Compound  Space group  Case  Theory  Result
MgRuInSn  P42nm  treated as non-magnetic  DFT (r2SCAN)  energy of formation -0.24 eV per atom
TiPdSb  P4/nmm  -  DFT (PBE)  density 8.16 g/cm³; energy above competing phases 35 meV/atom; cohesive energy 4.39 eV/atom; states at Fermi level 0.89 per eV per atom
PbSn2IF5  Cm  -  hybrid DFT (HSE06)  calculated band gap 3.27 eV
U2RhBi2  Pn-3m  -  the learned potential PET-OMATPES, at its own relaxed structure and not DFT's  volume in a learned potential, at its own relaxed structure 29.08 Å³ per atom; formation energy in a learned potential, at its own relaxed structures -0.408 eV per atom; energy above rivals in a learned potential, at its own relaxed structures 44 meV per atom